Computed values

We ran DFT-HSE06 on GdAlH6 [R-3m] and found that its net magnetic moment μ is 0.9 Bohr magnetons per atom.

When Ca₂CoNi₃ [C2/m, No. 12] (+3.6% uniaxial strain along [010], other dimensions held) is calculated with HSE12, the net magnetic moment μ is 0.1 Bohr magnetons per atom.

We ran DFT-PBEsol on ZnRhF₆ [R3̄, No. 148] and found that its net magnetic moment μ is 0.1 Bohr magnetons per atom.

When Hf₂Co₂Pt [P4/mbm, No. 127] is calculated with DFT-HSE06, the net magnetic moment μ is 0.4 Bohr magnetons per atom.

We ran MS0 on ScTi₂CrO₆ [R3, No. 146] (remark: doubtful) and found that its net magnetic moment μ is 0.3 Bohr magnetons per atom.

We ran DFT-r2SCAN on Co₂Pt₂PdNi [P4mm, No. 99] and found that its net magnetic moment μ is 1.0 Bohr magnetons per atom.

When Ti₂CoCu [P4/mmm, No. 123] is calculated with DFT-PBEsol, the net magnetic moment μ is 0.1 Bohr magnetons per atom.

We ran DFT (LDA) on Mn₄N [Pm3̄m, No. 221] and found that its net magnetic moment μ is 0.3 Bohr magnetons per atom. When Mn4N (Pm-3m) is measured, the saturation moment per atom is 0.2 μB (0 K).